DFT results

| Formula | Symmetry | System | Theory | Computed HOMO-LUMO gap [eV] |
|---|---|---|---|---|
| Sb₂S₃ (antimony(III) sulfide) | P1̄ | Pb_Sb (site 3 of 4), 1/16 substitution | rVV10 | 0.000 |